DFT results

orthorhombic YTh₂GeSi₄ (010) surface (Amm2) | RPBE | DFT-RPBE NH adsorption energy -0.33 eV | DFT-RPBE NH₂ adsorption energy -1.11 eV | E_ads(NH) − E_ads(NH₂) (RPBE) 0.78 eV
monoclinic UHf₃C₄ (001) surface (C2/m) | RPBE | DFT-RPBE NH adsorption energy 0.14 eV | DFT-RPBE NH₂ adsorption energy -0.48 eV | E_ads(NH) − E_ads(NH₂) (RPBE) 0.61 eV